Compound  Space group  System  Theory  Remark  Result  experiment
K2PtSb2  Cmcm, #63  (100) facet, 13.8 Å film  DFT (LDA)  -  ionization potential 2.76 eV  -
Co4Pd  P-3m1, #164  -  DFT-PBEsol  -  calculated band gap 0.00 eV  -
HfSHBr  R3m, #160  two-dimensional structure, 2 layers  r2SCAN+D3(BJ)  -  calculated band gap 1.23 eV  -
Mg3IrZn8  Cm, #8  neutral V_Zn defect (site 2 of 4), 36-atom cell, from the pure elements  DFT-PBEsol  -  formation energy 0.76 eV  -
Sr2ZrMnO6  Fm-3m, #225  -  LDA+U  not the ground state  calculated band gap 1.92 eV  -
NaBiTi2O6  P4mm, #99  Ge_Bi defect, 1 in 4  DFT-r2SCAN  -  net spin moment of the cell 1 μB; largest spin moment on one atom 0.199 μB  -
SrNiGe3  I4mm, #107  Fe_Ni defect, 1 in 5  r2SCAN-L  -  density of states within about 0.4 eV of the Fermi level 0.388 states/eV per atom  -
Ir2Co2NiAl5  -  (110) surface slab, about 8 Å thick ({101} on the underlying tetragonal axes), with Si for the outermost Al  DFT-r2SCAN  -  density of states within about 0.2 eV of the Fermi level 0.463 states/eV per atom  -
MgCdS2  R3m  (11-20) surface, 6.1 Å film  DFT-PBEsol  -  electron affinity 3.67 eV  -
Ni3Ag3Sn2  Pmm2  neutral Ni-on-Sn antisite (site 2 of 2), 32-atom cell  r2SCAN+rVV10  -  density of states within about 0.4 eV of the Fermi level 0.665 states/eV per atom  -
V2AlC  R3m, #160  -  PET-MAD-S 1.6 (machine-learned potential)  -  volume 11.9 Å³ per atom  -
L12-ordered CoPt3  -  -  PBEsol+SOC  -  density of states within about 0.4 eV of the Fermi level 1.341 states/eV per atom; largest spin moment on one atom 1.850 μB; largest orbital moment on one atom, in size 0.059 μB  ordered moment = 1.64 μB (Cu3Au type, for Co, atomically ordered)